[r²SCAN] marcasite-type OsP2: ρ = 9.44 g/cm^3, cohesive energy per atom = 5.57 eV per atom; vs measured: density = 9.531 g/cm³ (loellingite, 298 K)
[r2SCAN+U+rVV10] AgTiCl6 (P-1): ρ = 3.13 g/cm^3, decomposition energy ΔEd (compound minus competing phases) = 22 meV per atom, DOS(EF) = 0.09 per eV per atom
[r²SCAN] O3-NaVS2 (No. 166): ρ = 3.19 g/cm^3, decomposition energy ΔEd (compound minus competing phases) = -46 meV per atom, cohesive energy per atom = 4.24 eV per atom
[r²SCAN] KMoF4 (No. 63): ρ = 3.46 g/cm^3, decomposition energy ΔEd (compound minus competing phases) = 23 meV per atom, cohesive energy per atom = 4.46 eV per atom
[r²SCAN] Cu2Cl3 (No. 44): ρ = 3.49 g/cm^3, decomposition energy ΔEd (compound minus competing phases) = 25 meV per atom, cohesive energy per atom = 3.02 eV per atom, DOS(EF) = 0.77 per eV per atom
[r²SCAN] ScZrAs2 (P4/mmm): ρ = 5.84 g/cm^3, decomposition energy ΔEd (compound minus competing phases) = 16 meV per atom, cohesive energy per atom = 5.32 eV per atom, DOS(EF) = 0.36 per eV per atom
[r2SCAN+rVV10] TaCCl (No. 59): ρ = 6.92 g/cm^3, cohesive energy per atom = 6.58 eV per atom, DOS(EF) = 0.001 per eV per atom
[r2SCAN+D4] SeBr3Cl (No. 217): ρ = 3.89 g/cm^3, decomposition energy ΔEd (compound minus competing phases) = 6 meV per atom